With r2SCAN+rVV10, we obtain for the reaction Zn-O + NH3 → Zn-NH2 + H-O of one molecule with one Zn-O bond in amorphous ZnSnO3 (at one 1.92 Å bond picked for a low transition state, with the attacked Zn bonded to 4 O, and the leaving O to 2 Zn and 1 Sn at angles of 123° and 125° to the bond, in the product) (remark: a learned potential made the glass; other bonds change too; the attacked bond doesn't fully break) a distance from the attacked Zn to the leaving O of 2.04 Å, a distance from the attacked Zn to the molecule's N of 2.06 Å, a distance from the molecule's N to the transferred H of 3.16 Å and a distance from the leaving O to the transferred H of 0.97 Å.